Simulation summary

crystal, symmetry, functional, result
Ba2ZrGeO6, "Fm-3m, No. 225", HSE06, calculated min. direct gap 5.73 eV; D_calc 6.77 g/cm3
hexagonal antiperovskite Ba3SbN, P63/mmc, HSE06, calculated min. direct gap 1.50 eV; D_calc 5.46 g/cm3; formation energy with respect to competing phases -121 meV/atom
MgNiO2, "P4/mmm, No. 123", HSE06+D3, calculated min. direct gap 5.08 eV; D_calc 5.38 g/cm3
ScCrO3, "R-3, No. 148", HSE06, calculated min. direct gap 4.78 eV
ordered CsAu2Sb0.5P0.5, "I-4m2, No. 119", HSE06, calculated min. direct gap 2.09 eV; D_calc 6.01 g/cm3
Ba2ScNbO6, "P-3m1, No. 164", HSE06, calculated min. direct gap 4.15 eV
Rb2In3Br9, P-3m1, HSE06, calculated min. direct gap 2.02 eV
TlSbO3, "P-31c, No. 163", HSE06, calculated min. direct gap 3.53 eV